First-principles data

LaPdAu2 [R3m] / SevenNet-l3i5 (machine-learned potential) / wavenumber of the lowest-lying optical phonon at the Brillouin zone centre (negative if imaginary) 29.85 cm-1
LaLu3N2Se2F2 [Cm] / DFT-r2SCAN / static ε_r 14.7
LiCaN [Pnma] / rSCAN / calculated direct band gap 1.822 eV
Ta4SnC2P [P-6m2] / MS-B86bl / formation energy -0.56 eV/atom
ZrMoSe2Te2 [P3m1] / LAK / density of states within about 0.2 eV of the Fermi energy 0.322 states/eV per atom
Ni5Al3 [Cmmm], biaxially strained by +3% in the (010) plane, cell otherwise fixed / OFR2 / density of states within about 0.2 eV of the Fermi energy 0.496 states/eV per atom / energy difference ΔE with respect to the unstrained lattice 23.17 meV per atom / half-trace of the in-plane stress tensor (compression negative) 10.61 GPa
MgSnS3 [R-3] / rVV10 / wavenumber of the lowest-lying optical phonon at the Brillouin zone centre (negative if imaginary) 75.67 cm-1
SnBi4S7 [P-3m1] / DFT-HSE06 / calculated E_gap 1.12 eV